DFT results

amorphous InGaZnO4 of low density (5.24 g/cm³), O vacancy (charge +1; the missing O was bonded to 1 In, 1 Ga and 1 Zn; nearest metals Ga at 1.7 Å, In at 2.2 Å, Zn at 3.0 Å, Zn at 3.4 Å and Zn at 3.8 Å) by HSE06 on r2SCAN geometries (remark: not checked against measurements; a learned potential made the glass; this form is never the stable one in HSE06) → standard deviation σ of the entire In, Ga and H hyperfine pattern in ESR 90.9 mT, root-mean-square width of the entire electron spin resonance spectrum arising from indium, gallium and hydrogen hyperfine interactions (neglecting the nucleus that broadens it most) 58.7 mT, normalized participation ratio of the spin density (~170-atom cell) 0.034